Calculated properties

At the PBE level, the tetragonal ZrCuSiAs (100) surface in P4/nmm, #129 (7.3 Å thick) shows a ⟨d$_{NN}$⟩ of 2.509 angstrom, a slab thickness between the outermost nuclei of 6.059 angstrom and a minimum interatomic distance of 2.405 angstrom.
At the PBE level, the (10-10) surface of TaN in P63/mmc (7.6 Å film) shows a ⟨d$_{NN}$⟩ of 2.177 angstrom, a slab thickness between the outermost nuclei of 6.303 angstrom and a minimum interatomic distance of 2.124 angstrom.
At the PBE level, the rhombohedral Al$_2$AsSb (11-20) surface in R3m, #160 (10.6 Å thick) shows a ⟨d$_{NN}$⟩ of 2.522 angstrom, a slab thickness between the outermost nuclei of 9.297 angstrom and a minimum interatomic distance of 2.447 angstrom.
According to PBE, a (001) slab of orthorhombic potassium sodium telluride (KNaTe) in Pnma, #62 (14.1 Å thick) has a ⟨d$_{NN}$⟩ of 3.211 angstrom, a slab thickness between the outermost nuclei of 12.66 angstrom and a minimum interatomic distance of 3.016 angstrom.
According to PBEsol, the orthorhombic Si$_3$C$_2$Ge (100) surface in Imm2, #44 (4.7 Å thick) has a ⟨d$_{NN}$⟩ of 1.954 angstrom, a slab thickness between the outermost nuclei of 4.417 angstrom and a minimum interatomic distance of 1.815 angstrom.
At the r2SCAN level, the (001) surface of CsGaS2-mC16 in C2/c (11.0 Å film) shows a ⟨d$_{NN}$⟩ of 2.562 angstrom, a slab thickness between the outermost nuclei of 9.896 angstrom and a minimum interatomic distance of 2.093 angstrom.
At the PBEsol level, a (100) slab of tetragonal hafnium cobalt nickel silicide (HfCoNiSi$_2$) in I-4m2, #119 (7.4 Å thick) shows a ⟨d$_{NN}$⟩ of 2.297 angstrom, a slab thickness between the outermost nuclei of 5.939 angstrom and a minimum interatomic distance of 2.181 angstrom.
At the PBE level, the CsCl-type RuAl (110) surface (6.4 Å thick) shows a ⟨d$_{NN}$⟩ of 2.581 angstrom, a slab thickness between the outermost nuclei of 4.213 angstrom and a minimum interatomic distance of 2.575 angstrom.
According to PBEsol, the orthorhombic Ti-Nb-Mo compound TiNbMo$_2$ (010) surface in Imm2, #44 (8.8 Å thick) has a ⟨d$_{NN}$⟩ of 2.618 angstrom, a slab thickness between the outermost nuclei of 6.574 angstrom and a minimum interatomic distance of 2.580 angstrom.
According to PBE, the hcp Al (11-20) surface (10.0 Å thick) has a ⟨d$_{NN}$⟩ of 2.768 angstrom, a slab thickness between the outermost nuclei of 8.350 angstrom and a minimum interatomic distance of 2.753 angstrom.
At the PBE+D3(BJ) level, a two-dimensional crystal of monoclinic Mo$_3$SeS$_5$ in Cm, #8 (2 ML) shows a ⟨d$_{NN}$⟩ of 2.414 angstrom, a thickness between the outermost atoms of 9.383 angstrom and a mean spacing of neighbouring layers of 6.087 angstrom.
According to rev-vdW-DF2, a sheet of NiV2O6 in C2/m (2 layers) has a ⟨d$_{NN}$⟩ of 1.729 angstrom, a thickness between the outermost atoms of 13.27 angstrom and a mean spacing of neighbouring layers of 7.188 angstrom.
According to PBE+D3(BJ), a sheet of Mo2S3Se in Cm (1 layer) has a ⟨d$_{NN}$⟩ of 2.421 angstrom, a thickness between the outermost atoms of 3.294 angstrom, an a-axis lattice constant of 3.184 angstrom and a lattice parameter b of 5.510 angstrom.
At the PBEsol level, the rocksalt ScBi (001) surface (15.0 Å thick) shows a ⟨d$_{NN}$⟩ of 2.928 angstrom, a slab thickness between the outermost nuclei of 12.19 angstrom and a minimum interatomic distance of 2.867 angstrom.
At the PBEsol level, a (111) slab of Rh (thickness ≈ 11 Å, Pd substituted for the outermost Rh) shows a ⟨d$_{NN}$⟩ of 2.651 angstrom, a thickness between the outermost atoms of 8.744 angstrom and a substituent–host NN distance in the slab of 2.725 angstrom.
According to PBEsol, the (11-20) surface of Hf4C3N in R-3m (4.9 Å film) has a ⟨d$_{NN}$⟩ of 2.229 angstrom, a slab thickness between the outermost nuclei of 3.233 angstrom and a minimum interatomic distance of 2.203 angstrom.